Calculated properties

Crystal & Symmetry & System & Theory & Remark & Result \\
\hline
tetragonal InAlP2 & P-4m2, no. 115 & nickel at an interstitial site & r²SCAN & a lower state may be missing & number of unpaired electrons (q = +2) 2; number of unpaired electrons (q = +1) 1; number of unpaired electrons (q = 0) 0.0; local magnetic moment on the Ni atom in charge state +2, within its PAW sphere 1.06 Bohr magnetons; local magnetic moment on the Ni atom in charge state +1, within its PAW sphere 0.58 Bohr magnetons \\
AlH(CH3)2 on the mixed aluminum/ruthenium-terminated RuAl (110) surface & - & - & optB88-vdW//rev-vdW-DF2 & the same calculation in rev-vdW-DF2 missed its lab check; some starts fell apart, so it may be short-lived & adsorption energy, with more negative values meaning stronger binding -2.68 eV; energy of formation from Al(s), CH4(g) and H2(g) -1.07 eV \\
amorphous In-Zn oxide (In:Zn = 1:1) & - & Zn atom (bonded to 4 O; 3.50 Å from the defect) at an O vacancy (charge 0; the missing O was bonded to 1 In and 2 Zn; nearest metals In at 1.2 Å, Zn at 1.8 Å, Zn at 1.8 Å, In at 3.4 Å and Zn at 3.5 Å) & r²SCAN & such values missed their lab check; a learned potential made the glass & C_Q(⁶⁷Zn) -8.6 MHz; EFG asymmetry parameter η 0.73 \\
bare Cu(111) slab & - & C atom (in a molecule with no bond to the surface; bonded to 3 H and C; one of 3 alike) of intact adsorbed NEt3, surface coverage 1.14 nm⁻² & r2SCAN ΔSCF on r2SCAN+rVV10 geometries & not checked against measurements & initial-state part of the C 1s shift (relative to C bonded to 3 H and C in gaseous NEt3, after adding the adsorbate-free surface's work function) 1.27 eV \\
monolayer of MoS2, then modified (added Cl: 2.9 per nm²) & - & recoil ejection of Cl from the surface, kick along the outward normal to the Cl atom, which has 1 Cl-Mo bond to the surface and is outermost, 1.40 nm² cell at 0 K & HSE06 on r2SCAN geometries & not checked against measurements & neutral Cl removal energy at frozen geometry 3.02 eV \\
monoclinic HfO2 & P21/c & vanadium (V, which isn't a vacancy) on Hf's site, charge -1, spin 1, about C1 symmetry, nucleus: Hf with 7 O at 2.04 to 2.25 Å, 3.4 Å from the atom with the most spin & PBEsol on HSE06 geometries & hardly checked against measurements for such a metal; the isotropic part lacks core polarization & Hf-177 isotropic HFCC 3.50 MHz; ¹⁷⁷Hf dipolar HFC A_dip (A∥ = A_iso + 2A_dip) 0.14 MHz \\
amorphous multicomponent oxide with In, Ga and Zn cations in a mole ratio of 1:1:2 & - & Zn atom (bonded to 4 O; 3.90 Å from the defect) at an O vacancy holding one H (charge +1; as H on metal; the missing O was bonded to 2 Ga and 1 Zn; nearest metals Ga at 1.7 Å, Zn at 2.1 Å, Ga at 2.4 Å, Zn at 3.5 Å and Zn at 3.6 Å) & LAK on r2SCAN geometries & such values missed their lab check; a learned potential made the glass & C_Q(⁶⁷Zn) -15.1 MHz \\
cubic OsAl & Pm-3m, no. 221 & platinum dopant on an osmium site & r²SCAN & - & net Bader charge of platinum -2.06 e; magnetic moment on the Pt atom 0 Bohr magnetons; relaxation volume 0.9 Å³; minimum Pt-Al distance 2.63 Å; minimum Pt-Os distance 3.00 Å \\
Σ67 (337)[1-10] symmetric tilt grain boundary in rock-salt MgO & - & - & PBEsol & from thin grains and few k-points, so it can be tenths of an eV off; the two grains' band edges are offset, which narrows the gap & topmost occupied level with respect to the bulk VBM 0.19 eV; lowest empty level relative to the bulk CBM -1.07 eV \\
orthorhombic rhodium silicide & Pnma, no. 62 & P at a vacancy trap on the Rh sublattice & RPBE on rescaled r2SCAN geometries & not checked against measurements; the lowest interstitial has a host atom off its site, which may take a high barrier to reach; in the undisturbed crystal it would dissolve less, bind to vacancies more strongly and perhaps move faster & log₁₀(N_vac/N_host) for a trapped P fraction of 0.5 at T = 100 °C -31.8; log₁₀(N_vac/N_host) for a trapped P fraction of 0.5 at T = 400 °C -17.6; log₁₀(N_vac/N_host) for a trapped P fraction of 0.5 at T = 800 °C -11.1 \\
rhombohedral LaAlO3 & R-3c & N on O's site next to a vacancy of La, in its lowest form at each charge & HSE06 & its two charges lie on unlike sites or axes; not checked against measurements & (-3/+1) thermodynamic transition level above the valence band edge 2.02 eV \\
interstitial oxygen near the interfaces of SiO2 on the polar basal faces of 4H-SiC & - & 0.6 Å into the amorphous SiO2 from interface 2, the C face, (000-1), of 4H-SiC against SiO2, bonded to 1 C + 2 Si at charge +2, bonded to 2 Si at charge -2 & HSE06 & one site in one model; one charge is only metastable; this method missed its lab check & (+1/0) charge transition level above the VBM of 4H-SiC -0.93 eV; thermodynamic charge-transition level ε(+1/0) below the conduction-band minimum of 4H-SiC 4.07 eV; (+1/0) charge transition level above the a-SiO2 VBM 1.39 eV; conduction band minimum of amorphous SiO2 minus the (+1/0) charge transition level 6.08 eV \\
chlorinated α-Al2O3(0001) surface holding 5.1 bridging OH and 5.1 terminal Cl per nm² & - & C atom (in C9H21O3Ti; bonded to H, O and 2 C; one of 3 alike) of the adsorbed product of the step O-H* + Ti(OiPr)4 → O-Ti(OiPr)3* + iPrOH, surface coverage 0.73 nm⁻² & PBEsol ΔSCF on r2SCAN+rVV10 geometries & not checked against measurements; the product may have lower forms & core-level C 1s binding-energy shift (relative to C bonded to H, O and 2 C in gaseous Ti(OiPr)4) 1.22 eV \\
reaction IrCp(CO)2* + O* → IrCp(CO)* + CO2* on Ir(111) precovered with 5.0 O per nm² & - & slab area 1.61 × 10⁻¹⁴ cm² per cell & optB88-vdW//rev-vdW-DF2 & the same calculation in rev-vdW-DF2 missed its lab check on clean surfaces' barriers; an adsorbate's ring lies on the surface, and has nearly left its metal & E_act vs. separately adsorbed reactants 1.59 eV \\
the reaction MoO2Cl* → MoO2* + Cl* on Si-terminated Mo3Si(110) precovered with 8.9 O per nm² & - & 1.35 nm² cell & r2SCAN+rVV10//rev-vdW-DF2 & the same calculation in rev-vdW-DF2 missed its lab check on clean surfaces' barriers; the surface itself rearranges; the layer rearranges into a higher form than its reference, and a lower one may exist; the layer has a lower arrangement that the search missed & barrier height from the adsorbed reactant to the transition state 0.98 eV \\
HCl-induced splitting of Al(OH)2(H2O)-NHAl(OH)2(H2O) (AlN model cluster) at its Al–N bond under aqueous conditions & - & microsolvated by 3 additional H2O, c(preassociated etchant) = 1 mol/L, direct path without an adduct & DLPNO-CCSD(T)/CBS//B3LYP-D4 plus ωB97M-V/SMD solvation & this method missed its lab check; the change with temperature is unreliable; the metal has fewer neighbors than in many solids, so may react far more easily than its film; the metal may hold too few waters; ωB97M-V's barriers on metals are below measured ones; forms with a further bridge, which can be much lower, were left out & log10 of the pseudo-first-order Eyring rate constant per bond in s⁻¹ at 80 °C and 1 mol/L preassociated etchant 3.7 \\